3C-SiC (space group F-43m, No. 216), Sr_C defect, q = +4, n_def = 1 × 10²⁰ cm⁻³, no scattering by free carriers; PBEsol (partly with r2SCAN force constants) + T-matrix and Boltzmann transport (remark: the same calculation in r2SCAN missed its lab check on dopants that give free carriers; the defect's scattering is probably a little low; from a small supercell, whose images affect the defect strongly; rough, as an atom is too loosely held to be harmonic); relative lowering of the 300 K lattice thermal conductivity 67 %; additional thermal resistivity at room temperature 4.1 m K/kW